Crystal  System  Theory  Remark  Lower limit of log10 of the uptake rate on TiN(100) over that on Al2O3 (250 °C)  Upper limit of log10 of the uptake rate on TiN(100) over that on Al2O3 (250 °C)
bare TiN(100) versus amorphous Al2O3 with 7.2 OH per nm²  initial uptake of WF6 after the inhibitor aniline (100 Pa; a full layer wherever it stays), precursor at 10 Pa  transition-state theory on rev-vdW-DF2//r2SCAN+rVV10 (no better than guessing on published processes)  this method missed its lab check on sticking probabilities; first steps on ideal surfaces, not a film's selectivity; one patch of a glass that a learned potential made; the limits are for a further step that takes 1 s or no time; the slab has a lower form; this approach missed its lab check on selectivity; uptake on TiN(100) is rough  -16.1  -15.0